Calculated properties

Calculations on Au on Si's site in 3C-SiC (F-43m) (3C polytype, charge -1, spin 1, about C3v symmetry, nucleus: Si with 4 C at 1.85 to 1.90 Å, 3.09 Å from the atom with the most spin, mean of 6 alike) with HSE06 hybrid DFT (remark: the ground state is unsure; the isotropic part lacks core polarization) yield a smallest-magnitude principal value of the ²⁹Si hyperfine tensor of 5.30 MHz, a middle principal silicon-29 HFC value by magnitude of 6.08 MHz and a largest-magnitude principal value of the ²⁹Si hyperfine tensor of 6.35 MHz.

Calculations on In on Si's site next to Se on Si's site in diamond cubic Si (Fd-3m) (charge 0, spin 1/2, about C3v symmetry, nucleus: Si with 4 Si at 2.35 to 2.36 Å, 5.82 Å from the atom with the most spin, mean of 6 alike) with HSE06 hybrid DFT (remark: probably depends on the cell's size; the isotropic part lacks core polarization) yield a smallest-magnitude principal value of the ²⁹Si hyperfine tensor of -18.9 MHz, a middle principal silicon-29 HFC value by magnitude of -19.2 MHz and a largest-magnitude principal value of the ²⁹Si hyperfine tensor of -20.7 MHz.

With HSE06 hybrid DFT, we obtain for the La–vacancy complex (La_Hf–V_O) in hafnium silicate (I4_1/amd) (charge 0, spin 1/2, about Cs symmetry, nucleus: Si with 3 O at 1.61 to 1.62 Å, with the most spin) (remark: this charge is never the stable one; the isotropic part lacks core polarization) a smallest-magnitude principal value of the ²⁹Si hyperfine tensor of -499 MHz, a middle principal silicon-29 HFC value by magnitude of -500 MHz and a largest-magnitude principal value of the ²⁹Si hyperfine tensor of -631 MHz.

Calculations on a Mn interstitial in zinc-blende SiGe (F-43m) (an ordered alloy, charge +2, spin 5/2, about Td symmetry, nucleus: Si with 4 Ge at 2.40 Å, 4.63 Å from the atom with the most spin, mean of 12 alike) with HSE06 hybrid DFT (remark: the isotropic part lacks core polarization) yield a smallest-magnitude principal value of the ²⁹Si hyperfine tensor of -0.86 MHz, a middle principal silicon-29 HFC value by magnitude of -0.93 MHz and a largest-magnitude principal value of the ²⁹Si hyperfine tensor of -1.62 MHz.